Simulation summary

With PBE0-D3(BJ), we obtain for the gas-phase reaction Zr(NEtMe)4 + NH3 → Zr(NH2)(NEtMe)3 + HNEtMe (remark: not checked against measurements; the barrier from the reactants' complex may be much higher) an activation enthalpy at 298 K (one step, from separated reactants) of 8.8 kJ/mol and an activation entropy at 298 K and 1 bar (one step, from separated reactants) of -168 J/(mol K).
Calculations on a two-atom system of uncharged V and Ru in free space (lowest electronic state found) with scalar-relativistic r2SCAN yield an energy of the next electron configuration found above the lowest (0.9 Å apart) of 0.59 eV, an energy of the next electron configuration found above the lowest (1 Å apart) of 0.49 eV, an energy of the next electron configuration found above the lowest (1.1 Å apart) of 0.31 eV, an energy of the next electron configuration found above the lowest (1.3 Å apart) of 0.11 eV and an energy of the next electron configuration found above the lowest (1.5 Å apart) of 0.84 eV.
Calculations on the exit-channel complex of the gas-phase SiH2I2 + AlH3 → SiH3I + AlH2I ligand exchange (singlet) with PW6B95-D3(BJ)//ωB97X-D3(BJ) (remark: not checked against measurements) yield an enthalpy at 298 K relative to the separated reactants of -116.1 kJ/mol.
Calculations on the reaction CH2CHCHCH2* + O* → CH2CHCHCH* + OH* on Ru(10-15) with r2SCAN+rVV10//rev-vdW-DF2 (remark: the same calculation in rev-vdW-DF2 missed its lab check) yield an activation barrier from the separately adsorbed reactants of 1.96 eV.
Calculations on one impact of a neutral 50 eV Ar atom on clean Cu(111) (incident along the normal, aimed at a point 0.1 Å from the highest Cu atom, on a line that passes 0.10 Å from Cu at the top and 1.36 Å from Cu 2.1 Å below the top, slab at 0 K) with r2SCAN molecular dynamics (remark: one trajectory, not a mean) yield a kinetic energy of the atoms that stay (at the run's end, after 172 fs) of 11.94 eV, a gain in potential energy (at the run's end, after 172 fs) of 20.54 eV and an energy carried off by the damping that stands for the surrounding solid (at the run's end, after 172 fs) of 12.11 eV.
With DFT-r2SCAN, we obtain for S substitution for Ni at the coincidence-lattice interface between NiAl(110) and O-terminated α-quartz SiO2(0001) (one solute atom per 1.74 nm², matched at 15:8 surface cells, rotated by 30°, SiO2 strained by 2.9% and 0.8%) (remark: not checked against measurements; an idealized interface, with no sites tried inside the SiO2; the partner has distorted; the solute relaxes over 1 Å off that site) a segregation energy from a substitutional site in bulk NiAl (negative if bound) (most stable site) of -3.98 eV.
With transition-state theory on ωB97M-V//r2SCAN+rVV10, we obtain for the reaction GeH4(g) + H* → GeH3* + H2(g) (exchange with a surface group; the molecule's Ge atom gives one of its own H atoms to the leaving group, and takes the surface's) at a surface Si atom on H/Si(001)-(2×1) with one subsurface C atom under the active site (2.36 nm² cell) (remark: not checked against measurements) a log10 of the rate of crossing the barrier in s⁻¹ (from the gas at 1 Torr, per free site, 400 °C) of -9.9, a log10 of the rate of crossing the barrier in s⁻¹ (from the gas at 1 Torr, per free site, 600 °C) of -6.4, a log10 of the rate of crossing the barrier in s⁻¹ (from the gas at 1 Torr, per free site, 800 °C) of -4.1, a log10 of the rate of crossing the barrier in s⁻¹ (from the gas at 1 Torr, per free site, 1000 °C) of -2.6, a log10 of the rate constant of crossing the barrier in s⁻¹ (from the adsorbed state, 400 °C) of -2.6 and a log10 of the rate constant of crossing the barrier in s⁻¹ (from the adsorbed state, 600 °C) of 1.2.
With transition-state theory on RPBE with r2SCAN+rVV10's prefactor, we obtain for a single Nb adatom on a (1×1) Nb monolayer on W(110) (remark: not checked against measurements; the added element's arrangement is assumed) a rate per path of hopping in the easiest direction (25 °C) of 2.1e+07 s⁻¹, a rate per path of hopping in the easiest direction (100 °C) of 2.1e+08 s⁻¹, a rate per path of hopping in the easiest direction (250 °C) of 2.9e+09 s⁻¹ and a rate per path of hopping in the easiest direction (400 °C) of 1.2e+10 s⁻¹.